Computed values

## surface reaction CH₃CO_ads → CH₃_ads + CO_ads over Rh(211)
harmonic transition-state theory on r2SCAN+rVV10//rev-vdW-DF2 results
remark: the same calculation in rev-vdW-DF2 missed its lab check on barriers; the slab's lower magnetic state isn't used
log10 of the forward rate constant in s⁻¹ at 200 °C: 4.9
log10 of the forward rate constant in s⁻¹ at 300 °C: 6.3
log10 of the forward rate constant in s⁻¹ at 400 °C: 7.3
log₁₀(k_−1/s⁻¹), reverse step, per site with θ = 1 for each reacting adsorbate, T = 300 °C: -1.0

## Al(CH₃)₃F* + MoF₅* → Al(CH₃)₂F* + Mo(CH₃)F₅* on Mo(321)
harmonic transition-state theory on RPBE//rev-vdW-DF2 results
remark: a bond is so stretched that an adsorbate may be little more than its pieces; the barrier may be far too high, as the path may not begin at the reactant's lowest pose; only an estimate, as no saddle converged
200 °C forward rate constant per site at unit coverages, log10(k/s⁻¹): -3.8
300 °C forward rate constant per site at unit coverages, log10(k/s⁻¹): -1.0
400 °C forward rate constant per site at unit coverages, log10(k/s⁻¹): 1.1

## surface reaction cyclo[CH₂CH₂CH₂CH₂CH₂CH₂CH₂CH₂](ads) → cyclo[CH₂CH₂CH₂CH₂CH₂CH₂CH₂CH](ads) + H(ads) on Ir(211)
harmonic transition-state theory on rev-vdW-DF2 results
remark: this method missed its lab check on barriers
log10 of the forward rate constant in s⁻¹ at 200 °C: 10.3
log10 of the forward rate constant in s⁻¹ at 300 °C: 10.8
log10 of the forward rate constant in s⁻¹ at 400 °C: 11.1
log₁₀(k_−1/s⁻¹), reverse step, per site with θ = 1 for each reacting adsorbate, T = 300 °C: 4.1
log10 of the reaction probability per incident gas molecule at 300 °C: 0.0

## dissociation of adsorbed N₂H₄ into adsorbed NH₂NH and H on Ru(0001) with 1.3 preadsorbed Cp ligands per nm², cell cross-section 1.59 nm^2
harmonic transition-state theory on RPBE//rev-vdW-DF2 results
log10 of the forward rate constant in s⁻¹ at 200 °C: 5.1
log10 of the forward rate constant in s⁻¹ at 300 °C: 6.5
log10 of the forward rate constant in s⁻¹ at 400 °C: 7.5
log₁₀(k_−1/s⁻¹), reverse step, per site with θ = 1 for each reacting adsorbate, T = 300 °C: 0.7

## reaction Rh(Cp)* → Rh* + (Cp)* on Si-terminated MnP-type RhSi(011) (axes b < a < c)
harmonic transition-state theory on optB88-vdW//rev-vdW-DF2 results
remark: the same calculation in rev-vdW-DF2 missed its lab check on barriers; DFT didn't follow the whole path
log10 of the forward rate constant in s⁻¹ at 200 °C: -5.7
log10 of the forward rate constant in s⁻¹ at 300 °C: -2.6
log10 of the forward rate constant in s⁻¹ at 400 °C: -0.4
log₁₀(k_−1/s⁻¹), reverse step, per site with θ = 1 for each reacting adsorbate, T = 300 °C: 7.5

## bond scission in SiCl₃F* yielding SiCl₃* + F* on hexagonal MoSi₂(101̄1) terminated by Si atoms
harmonic transition-state theory on r2SCAN+rVV10//rev-vdW-DF2 results
remark: the same calculation in rev-vdW-DF2 missed its lab check on barriers
log10 of the forward rate constant in s⁻¹ at 200 °C: 0.0
log10 of the forward rate constant in s⁻¹ at 300 °C: 2.1
log10 of the forward rate constant in s⁻¹ at 400 °C: 3.6
log₁₀(k_−1/s⁻¹), reverse step, per site with θ = 1 for each reacting adsorbate, T = 300 °C: 0.5
log10 of the reaction probability per incident gas molecule at 300 °C: -10.7

## cyclo[CCHCH(O)CH₂CH₂CH]_ad + O_ad → cyclo[CCCH₂CH₂CH(O)CH]_ad + OH_ad on the (110) surface of W
harmonic transition-state theory on rev-vdW-DF2 results
remark: this method missed its lab check on barriers
200 °C forward rate constant per site at unit coverages, log10(k/s⁻¹): 2.6
300 °C forward rate constant per site at unit coverages, log10(k/s⁻¹): 4.5
400 °C forward rate constant per site at unit coverages, log10(k/s⁻¹): 5.8
log₁₀(k_−1/s⁻¹), reverse step, per site with θ = 1 for each reacting adsorbate, T = 300 °C: 7.7

## reaction Co(Cp)* → Co* + (Cp)* on Si-terminated CoSi2(111) precovered with 16.1 Si per nm², cell cross-section 1.12 nm^2
harmonic transition-state theory on RPBE//rev-vdW-DF2 results
log10 of the forward rate constant in s⁻¹ at 200 °C: -5.8
log10 of the forward rate constant in s⁻¹ at 300 °C: -2.6
log10 of the forward rate constant in s⁻¹ at 400 °C: -0.3
log₁₀(k_−1/s⁻¹), reverse step, per site with θ = 1 for each reacting adsorbate, T = 300 °C: 9.3

## fragmentation of surface-bound CHNH into surface-bound CH and NH on the Si-terminated (021) plane of C49-type TiSi₂ (a shortest, b longest)
harmonic transition-state theory on optB88-vdW//rev-vdW-DF2 results
remark: the same calculation in rev-vdW-DF2 missed its lab check on barriers
log10 of the forward rate constant in s⁻¹ at 200 °C: 6.9
log10 of the forward rate constant in s⁻¹ at 300 °C: 8.0
log10 of the forward rate constant in s⁻¹ at 400 °C: 8.7
log₁₀(k_−1/s⁻¹), reverse step, per site with θ = 1 for each reacting adsorbate, T = 300 °C: -3.5

## bond scission in Mo(NH)F₆* to give MoF₆* and NH* on a β-Mo₂N(001) slab terminated by Mo and N atoms
harmonic transition-state theory on optB88-vdW//rev-vdW-DF2 results
remark: the same calculation in rev-vdW-DF2 missed its lab check on barriers
log10 of the forward rate constant in s⁻¹ at 200 °C: 6.9
log10 of the forward rate constant in s⁻¹ at 300 °C: 7.8
log10 of the forward rate constant in s⁻¹ at 400 °C: 8.4
log₁₀(k_−1/s⁻¹), reverse step, per site with θ = 1 for each reacting adsorbate, T = 300 °C: -1.6

## Ti(C5H5)Cl3(ad) + AlH₂(ad) → Ti(C5H5)Cl2(ad) + AlH₂Cl(ad) on Al₃Ti(110) (Al-terminated)
harmonic transition-state theory on r2SCAN+rVV10//rev-vdW-DF2 results
remark: the same calculation in rev-vdW-DF2 missed its lab check on barriers; may include the slab's own magnetism; only an estimate, as no saddle converged
200 °C forward rate constant per site at unit coverages, log10(k/s⁻¹): 7.7
300 °C forward rate constant per site at unit coverages, log10(k/s⁻¹): 8.3
400 °C forward rate constant per site at unit coverages, log10(k/s⁻¹): 8.7
log₁₀(k_−1/s⁻¹), reverse step, per site with θ = 1 for each reacting adsorbate, T = 300 °C: -1.2

## dissociation of adsorbed CNH₂ into adsorbed CNH and H on the Al/Rh-terminated RhAl(110) surface
harmonic transition-state theory on rev-vdW-DF2 results
remark: this method missed its lab check on barriers; a much lower path may exist
log10 of the forward rate constant in s⁻¹ at 200 °C: 0.4
log10 of the forward rate constant in s⁻¹ at 300 °C: 2.6
log10 of the forward rate constant in s⁻¹ at 400 °C: 4.2
log₁₀(k_−1/s⁻¹), reverse step, per site with θ = 1 for each reacting adsorbate, T = 300 °C: -1.3

## scission of SiHF₃* into SiF₃* and H* on the (100) face of the δ phase of Ni₂Si terminated by Ni (axes b < a < c)
harmonic transition-state theory on optB88-vdW//rev-vdW-DF2 results
remark: the same calculation in rev-vdW-DF2 missed its lab check on barriers; it probably has a faster way to split
log10 of the forward rate constant in s⁻¹ at 200 °C: 12.7
log10 of the forward rate constant in s⁻¹ at 300 °C: 12.9
log10 of the forward rate constant in s⁻¹ at 400 °C: 13.0
log₁₀(k_−1/s⁻¹), reverse step, per site with θ = 1 for each reacting adsorbate, T = 300 °C: 11.6
log10 of the reaction probability per incident gas molecule at 300 °C: 0.0

## reaction Sc(acac)* + H* → Sc* + Hacac* on Al/Sc-terminated Al3Sc(111), Hacac: acetylacetone (enol), acac: acetylacetonate
harmonic transition-state theory on RPBE//rev-vdW-DF2 results
remark: the saddle is only one stage's, and another may be higher; the barrier may be too low, as DFT didn't follow the whole path; DFT didn't follow the whole path
200 °C forward rate constant per site at unit coverages, log10(k/s⁻¹): -26.6
300 °C forward rate constant per site at unit coverages, log10(k/s⁻¹): -19.6
400 °C forward rate constant per site at unit coverages, log10(k/s⁻¹): -14.7
log₁₀(k_−1/s⁻¹), reverse step, per site with θ = 1 for each reacting adsorbate, T = 300 °C: 9.2